Calculated properties

ωB97M-V/SMD//B3LYP-D4 run on the aqueous cleavage of the Mo-O bond of MoO2(OH)-OMoO2OH (a cluster model of MoO3) by HF2⁻, 2 further explicit waters, etchant at 1 mol/L, a path on which the metal first binds the new group (remark: this method missed its lab check; includes the metal's uptake of water; the metal may hold too few waters; forms with a further bridge, which can be much lower, were left out) finished: G_rel of the reactant complex (RC) at 25 °C, with the infinitely separated reactants set to zero = -18.4 kJ/mol, activation free energy from the separated reactants to the first transition state (Mo–F bond formation) at 25 °C = -12.0 kJ/mol, free energy of intermediate 1 (bond not yet cleaved, new ligand other than water bound to the metal) at 25 °C with respect to the separated reactants = -37.6 kJ/mol, ΔG‡ of TS2 (Mo–F bond making with H transfer, 25 °C) measured from the separated reactants = -21.9 kJ/mol, Gibbs energy of the 2nd intermediate with respect to the infinitely separated reactants at 25 °C (bond retained, new group other than water coordinated to the metal) = -40.3 kJ/mol, Gibbs free energy of TS3 (H transfer) relative to the separated reactants at 25 °C = -27.2 kJ/mol
r²SCAN on HSE06 geometries run on monoclinic zirconium oxide [No. 14], La–N defect pair (La_Zr–N_O), charge +3, spin 1/2, on the O site with 3 Zr at a mean 2.09 Å, about C1 symmetry, nucleus: Zr with 7 O at 2.04 to 2.31 Å, 3.08 Å from the atom with the most spin (remark: the isotropic part is numerically unsure by about 3 MHz; the isotropic part lacks core polarization; in a test radical the isotropic part was over 25% off the all-electron value) finished: a_iso(⁹¹Zr) = -15.6 MHz
RPBE on r²SCAN geometries run on orthorhombic ZrSi2 (zirconium disilicide) [No. 63], vacancy-mediated migration of Fe, replacing Zr, paired with a vacancy on the Zr sublattice, axis lengths c < a < b, element-rich limits from the pure elements or spontaneous vacancy formation, ignoring other compounds (remark: the same calculation in r2SCAN missed its lab check; may not be converged with the cell's size; diffusion in real samples may be far faster) finished: activation energy for diffusion including vacancy formation in the zirconium-rich limit = 5.80 eV, activation energy for diffusion including vacancy formation in the silicon-rich limit = 4.14 eV
transition-state theory on r²SCAN+rVV10 with PBEsol's prefactor run on single hydrogen atom on the (10-10) face of ruthenium (remark: this method missed its lab check on barriers; the slab's magnetism may be an artefact; only a scale, as the barrier is under 3 kT) finished: single-path hopping rate in the most favourable direction at 400 °C = 8.7e+11 s⁻¹
hybrid DFT (HSE06) run on hexagonal boron nitride, C–C defect pair (C_N–C_N), at the measured lattice, charge -1, spin 1/2, about C2v symmetry, nucleus: B with 3 N at 1.43 to 1.46 Å, 2.91 Å from the atom with the most spin, mean of 2 alike (remark: in a test radical the isotropic part was over 25% off the all-electron value) finished: smallest-magnitude principal value of the ¹¹B hyperfine tensor = -0.66 MHz, intermediate-magnitude principal value of the ¹¹B hyperfine tensor = -1.52 MHz, ¹¹B principal hyperfine component Azz (largest in magnitude) = -2.22 MHz, part of the ¹¹B hyperfine constant a_iso due to core-electron spin polarization = 0.27 MHz
LAK ΔSCF on r²SCAN geometries run on a-InGaO (In:Ga = 1:2), Ga atom (neighbours O at 1.85, 1.85, 1.85 and 1.87 Å; nearest metal Ga at 2.94 Å; 2.57 Å from the defect) at an O vacancy (charge +2; the missing O was bonded to 3 Ga; nearest metals Ga at 2.2 Å, Ga at 2.6 Å, Ga at 2.6 Å, Ga at 3.1 Å and Ga at 3.2 Å) (remark: not checked against measurements; a learned potential made the glass; includes a lasting rearrangement of the glass; without the cell's charged background, about 0.2 eV higher per unit of positive charge) finished: Ga 2p core-level shift (CLS) from the mean Ga binding energy in the pristine film = 0.53 eV
HSE06-D3(BJ)//r²SCAN+rVV10 run on amorphous ZrF4, reaction Zr(C2H5)2* + F* + Zn(C2H5)2(g) → Zr(C2H5)3* + ZnF(C2H5)(g) at a top Zr atom (originally bonded to 6 F), 1.39 nm² cell (remark: not checked against measurements; one site of one small amorphous model) finished: energy of reaction for ligand uptake = 1.51 eV
hybrid DFT (HSE06) run on anatase titania, Mn substitutional on Ti, charge +1, spin 2, about Cs symmetry, nucleus: O with 1 Mn at 1.94 Å and 2 Ti at 2.10 to 2.32 Å, 1.94 Å from the atom with the most spin (remark: a lower, rearranged state exists; a state with opposed spins is lower; the ground state is unsure) finished: net p-electron spin within the atom's projector augmented-wave sphere = 0.692 electrons
hybrid DFT (HSE06) run on c-indium sesquioxide, Ru substitutional on In, indium site having 6 oxygen neighbours, mean distance 2.18 Å, excess of spin-up over spin-down worth 3 μB at charge +2 and 2 μB at charge +1 (remark: such barriers missed their lab check, and real ones can be far lower) finished: Eb,n (classical, CC diagram, q = +2 before capture) = 0.12 eV, Marcus barrier for conduction-band electron capture by the +2 charge state = 0.11 eV
r²SCAN + T-matrix and Boltzmann transport run on rhombohedral ZnInGaO4 (IGZO) [No. 160], B substitutional on In, charge state +3, 1 unpaired e⁻, B relaxed off-site, ordered model, free-carrier scattering excluded, averaged over directions (remark: this method missed its lab check on dopants that give free carriers; the defect's scattering is probably a little low; leaves out scattering by the defect's spin or reorientation; the real, disordered material conducts heat much less well) finished: phonon thermal conductivity at 300 K and a defect density of 1 × 10¹⁷ cm⁻³ = 24.0 W/m-K, lattice thermal conductivity at 300 K for a defect concentration of 1 × 10¹⁸ cm⁻³ = 23.7 W/m-K, phonon thermal conductivity at 300 K and a defect density of 1 × 10¹⁹ cm⁻³ = 22.0 W/m-K, κ_latt(300 K) at a defect concentration of 1×10²⁰ cm⁻³ = 14.7 W/m-K, lattice part of the thermal conductivity at 300 K with 1 × 10²¹ defects per cm³ = 6.26 W/m-K
G0W0@ωB97X-D3(BJ)//ωB97X-D3(BJ) run on gaseous ScCl3(thf), name: trichloro(tetrahydrofuran)scandium (remark: not checked against measurements) finished: binding energy of the occupied level numbered 19 from the HOMO, degenerate sets counted once = 25.3 eV, binding energy of the occupied level numbered 20 from the HOMO, degenerate sets counted once = 26.4 eV, binding energy of the occupied level numbered 21 from the HOMO, degenerate sets counted once = 33.6 eV, binding energy of the occupied level numbered 22 from the HOMO, degenerate sets counted once = 39.6 eV
hybrid DFT (HSE06) run on GaP (gallium(III) phosphide), Ta substitutional on Ga, charge 0, spin 1, about Td symmetry, nucleus: Ga with 4 P at 2.35 to 2.37 Å, 3.89 Å from the atom with the most spin, mean of 12 alike (remark: the isotropic part lacks core polarization) finished: Fermi contact term for ⁶⁹Ga = 83.4 MHz, anisotropic part (A∥ − a_iso)/2 of the ⁶⁹Ga hyperfine interaction = 2.84 MHz